{"formula": "reactant complex of the gas-phase oxidative addition Ru(Me-amd)2(CO) + HI → RuH(Me-amd)2I(CO)", "case": "singlet; Me-amd: N,N'-dimethylacetamidinate", "xc": "PW6B95-D3(BJ)//ωB97X-D3(BJ)", "remark": "not checked against measurements", "enthalpy change from the free reactants at 298 K [kJ/mol]": -47.8}